Q: What does MPB, on r2SCAN with the gap of HSE06 give for orthorhombic InSbS₃ (space group Cmc2₁) (remark: the shortest wavelength that was tried)?
A: The shortest wavelength with anomalous dispersion in a waveguide is 1323 nm.

Q: What does MPB, on r2SCAN with the gap of HSE06 give for KTP-type TlTiO₅As?
A: The shortest wavelength with anomalous dispersion in a waveguide is 724 nm.

Task: estimate the MPB, on r2SCAN with the gap of HSE06 result for magnesium metagermanate ilmenite.
Answer: shortest wavelength with anomalous dispersion in a waveguide 531 nm

Q: What does MPB, on r2SCAN with the gap of HSE06 give for Sr2GaTaO6 (space group I4/m)?
A: The shortest wavelength with anomalous dispersion in a waveguide is 575 nm.

Q: What does MPB, on r2SCAN with the gap of HSE06 give for orthorhombic SnTi₂CaO₆ (space group Pmc2₁)?
A: The shortest wavelength with anomalous dispersion in a waveguide is 732 nm.

Q: What does MPB, on r2SCAN with the gap of HSE06 give for orthorhombic Mg₂OS (space group Pmmn)?
A: The shortest wavelength with anomalous dispersion in a waveguide is 646 nm.

Task: estimate the MPB, on r2SCAN with the gap of HSE06 result for palmierite-type Ba3Nb2O8 (space group R-3m).
Answer: shortest wavelength with anomalous dispersion in a waveguide 603 nm

Q: What does MPB, on r2SCAN with the gap of HSE06 give for Sn5W8O22 (space group P63/m)?
A: The shortest wavelength with anomalous dispersion in a waveguide is 801 nm.